Simulation summary

Ni4GeSn (P-6m2), at 7.5 GPa by r²SCAN → volumetric strain -3.780 %
NaHF₂ (R-3m) by PBE+D4 → lowest zone-center optical phonon frequency (negative if imaginary) 153.0 1/cm, relative permittivity εr (electronic contribution, averaged over directions) 1.711, mean long-wavelength refractive index 1.308, birefringence Δn (ne − no) 0.077; vs measured: refractive index 1.331 (at 589 nm, greatest principal value)